According to r2SCAN + T-matrix and Boltzmann transport, interstitial O in 4H-SiC (P63mc) (4H polytype, charge -2, no free-carrier scattering, 1e20 defects/cm³, averaged over directions) (remark: this method missed its lab check on dopants that give free carriers; the defect's scattering is probably a little low) has a phonon heat conductivity at a temperature of 200 K of 476 W m-1 K-1, a phonon heat conductivity at a temperature of 400 K of 186 W m-1 K-1 and a phonon heat conductivity at a temperature of 600 K of 120 W m-1 K-1. At the PBEsol (partly with r2SCAN force constants) + T-matrix and Boltzmann transport level, B on Mg's site in MgO (Fm-3m) (neutral, 1 unpaired electron, B relaxed off the site, 1e20 defects/cm³) (remark: the same calculation in r2SCAN missed its lab check; leaves out scattering by the defect's spin or reorientation) shows a phonon heat conductivity at a temperature of 200 K of 58.6 W m-1 K-1, a phonon heat conductivity at a temperature of 400 K of 30.5 W m-1 K-1 and a phonon heat conductivity at a temperature of 600 K of 20.4 W m-1 K-1. According to PBEsol (partly with r2SCAN force constants) + T-matrix and Boltzmann transport, Rh at a substitutional site in diamond (carbon) (charge +1, no free-carrier scattering, 1e20 defects/cm³) (remark: the same calculation in r2SCAN missed its lab check on dopants that give free carriers; from a small supercell, whose images affect the defect strongly) has a phonon heat conductivity at a temperature of 200 K of 740 W m-1 K-1, a phonon heat conductivity at a temperature of 400 K of 508 W m-1 K-1 and a phonon heat conductivity at a temperature of 600 K of 441 W m-1 K-1. At the HSE06 (partly with r2SCAN force constants) + T-matrix and Boltzmann transport level, Sc incorporated on the In sublattice in indium gallium zinc oxide (R3m) (ordered model, neutral, 1e20 defects/cm³, averaged over directions) (remark: the same calculation in r2SCAN missed its lab check; the real, disordered material conducts heat much less well) shows a phonon heat conductivity at a temperature of 200 K of 41.1 W m-1 K-1, a phonon heat conductivity at a temperature of 400 K of 17.1 W m-1 K-1 and a phonon heat conductivity at a temperature of 600 K of 10.8 W m-1 K-1. According to HSE06 (partly with r2SCAN force constants) + T-matrix and Boltzmann transport, the Ni interstitial in zinc-blende aluminum arsenide (F-43m) (neutral, 1e20 defects/cm³) (remark: the same calculation in r2SCAN missed its lab check; rough, as an atom is too loosely held to be harmonic) has a phonon heat conductivity at a temperature of 200 K of 51.2 W m-1 K-1, a phonon heat conductivity at a temperature of 400 K of 30.2 W m-1 K-1 and a phonon heat conductivity at a temperature of 600 K of 22.0 W m-1 K-1. According to r2SCAN + T-matrix and Boltzmann transport, Zr incorporated on the Al sublattice in sapphire (alumina) (charge +1, no free-carrier scattering, 1e20 defects/cm³, averaged over directions) (remark: this method missed its lab check on dopants that give free carriers; the defect's scattering is probably a little low) has a phonon heat conductivity at a temperature of 200 K of 46.5 W m-1 K-1, a phonon heat conductivity at a temperature of 400 K of 21.4 W m-1 K-1 and a phonon heat conductivity at a temperature of 600 K of 14.7 W m-1 K-1.